DFT results

formula	case	functional	remark	result
clean W(110)	reaction SiH2I2 → SiH2I* + I* at a full inhibitor layer of butanethiol (bound by BuSH → C4H9S* + ½ H2; 6.1 per nm²), less one molecule per cell,, surface cell area 1.48 nm²	r2SCAN+rVV10	not checked against measurements; the inhibitors move aside, over an unknown barrier; the reference layer relaxed to a lower form; the top may be a constrained point on the way into the layer	transition-state energy (relative to the separated reactants) -0.05 eV
amorphous SiO2 with 4.1 OH per nm²	reaction O-[C3H9Si]* + TiI4 → O-TiI3* + [C3H9Si]I at a full inhibitor layer of (dimethylamino)trimethylsilane (bound by SiMe3(NMe2) + H* → SiC3H9* + C2H7N; 2.8 per nm²), 1.45 nm² cell	r2SCAN+rVV10	not checked against measurements; one patch of a glass that a learned potential made; the slab has a lower form	transition-state energy (relative to the separated reactants) 1.98 eV; activation barrier (from the adsorbed state) 2.44 eV; reaction energy (from the separated reactants to the adsorbed products) 0.41 eV; reaction energy (from the separated reactants to the separated products) -0.05 eV